Compound; Space group; Case; Method; Remark; Result
HfGe; Pnma; -; optB88-vdW; -; density of states N(E) averaged over approximately EF ± 0.4 eV 0.293 states/eV per atom
Ni₂Al; I4/mcm, no. 140; -; vdW-DF-C09; -; density of states N(E) averaged over approximately EF ± 0.4 eV 0.752 states/eV per atom
AuZn₂; Fm3̄m, no. 225; -; HSEsol; -; density of states N(E) averaged over approximately EF ± 0.4 eV 0.315 states/eV per atom
VWB₂; Imm2, no. 44; -; DFT-LDA; -; density of states N(E) averaged over approximately EF ± 0.4 eV 0.517 states/eV per atom
tantalum disulfide; R3̄m, no. 166; -; MS-B86bl; -; density of states N(E) averaged over approximately EF ± 0.4 eV 0.455 states/eV per atom
Sc2HfZrN4; P4/mmm; 1 + 1 superlattice; DFT (PBEsol); -; density of states N(E) averaged over approximately EF ± 0.4 eV 0.217 states/eV per atom
ReMoB₂; I4̄m2, no. 119; SL with (m, n) = (1, 1); r2SCAN meta-GGA; -; density of states N(E) averaged over approximately EF ± 0.4 eV 0.421 states/eV per atom
ordered Hf₀.₅Ti₀.₅Cr₂; Pmma, no. 51; SL with (m, n) = (2, 2); MS-B86bl; -; density of states N(E) averaged over approximately EF ± 0.4 eV 0.692 states/eV per atom
Zr₄In₂AlGa; Cmmm, no. 65; SL with (m, n) = (2, 2); r2SCAN meta-GGA; doubtful: the k-mesh, or the interpolation on it, may be too coarse; density of states N(E) averaged over approximately EF ± 0.4 eV 0.605 states/eV per atom
W₃Ge; Pm3̄n, no. 223; -; r2SCAN-L; -; density of states N(E) averaged over approximately EF ± 0.4 eV 0.467 states/eV per atom
Hf₃Zr₃FeSe₂; P31m, no. 157; SL with (m, n) = (2, 2); HSE06 hybrid DFT; -; density of states N(E) averaged over approximately EF ± 0.4 eV 0.417 states/eV per atom
YCo₃Ni₂; P6/mmm, no. 191; -; r2SCAN meta-GGA; -; "density of states N(E) averaged over approximately EF ± 0.4 eV 0.984 states/eV per atom; spin polarization ratio near the Fermi energy -71.13 %; highest spin magnetic moment among all atomic sites 1.743 μ_B"
B31 nickel monosilicide; -; -; LDA (VWN); -; density of states N(E) averaged over approximately EF ± 0.4 eV 0.282 states/eV per atom
PbSiGe6C2; Imm2; 1 + 1 superlattice; r2SCAN meta-GGA; doubtful; density of states N(E) averaged over approximately EF ± 0.4 eV 0.231 states/eV per atom
TiAg; Pmma; -; HISS; -; "density of states N(E) averaged over approximately EF ± 0.4 eV 0.535 states/eV per atom; spin polarization ratio near the Fermi energy 2.03 %; highest spin magnetic moment among all atomic sites 1.441 μ_B"
Cu₃Ag₃Sn₂; Pmm2, no. 25; SL with (m, n) = (1, 1); r2SCAN+D3(BJ)-ATM; -; density of states N(E) averaged over approximately EF ± 0.4 eV 0.257 states/eV per atom
MgRu₂CoC; P4/mmm, no. 123; -; HSE06 hybrid DFT; -; density of states N(E) averaged over approximately EF ± 0.4 eV 0.422 states/eV per atom
NiAs-type SnCu; P63/mmc; -; PBEsol+SOC; -; density of states N(E) averaged over approximately EF ± 0.4 eV 0.330 states/eV per atom
Sr₂Ca₂NiCo₃; Pm, no. 6; SL with (m, n) = (2, 2); BEEF-vdW; -; "density of states N(E) averaged over approximately EF ± 0.4 eV 0.986 states/eV per atom; spin polarization ratio near the Fermi energy -46.24 %; highest spin magnetic moment among all atomic sites 1.039 μ_B"
Zn₄Ga₂MgAl; C2/m, no. 12; SL with (m, n) = (1, 1); r2SCAN+D4; -; density of states N(E) averaged over approximately EF ± 0.4 eV 0.281 states/eV per atom
NbVFe; Pmmn, no. 59; SL with (m, n) = (2, 2); v2-sregTM; -; density of states N(E) averaged over approximately EF ± 0.4 eV 0.797 states/eV per atom
ZrWSe₄; R3m, no. 160; SL with (m, n) = (1, 1); GFN1-xTB (tight binding); doubtful: it relaxed to a cell whose proportions differ from the given one's by over 8%; "density of states N(E) averaged over approximately EF ± 0.4 eV 0.472 states/eV per atom; Hill shear modulus 20.09 GPa; Young's modulus (Voigt–Reuss–Hill average) 53.20 GPa; elastic stiffness constant C11 129.6 GPa; elastic stiffness constant C12 45.37 GPa; elastic stiffness constant C13 16.63 GPa"
LaYRh2In4; Amm2; 1 + 1 superlattice; r2SCAN meta-GGA; -; density of states N(E) averaged over approximately EF ± 0.4 eV 0.476 states/eV per atom
U₂BiSbTe₂; P4̄m2, no. 115; SL with (m, n) = (1, 1); AM05; -; "density of states N(E) averaged over approximately EF ± 0.4 eV 2.303 states/eV per atom; spin polarization ratio near the Fermi energy 86.83 %; highest spin magnetic moment among all atomic sites 2.441 μ_B"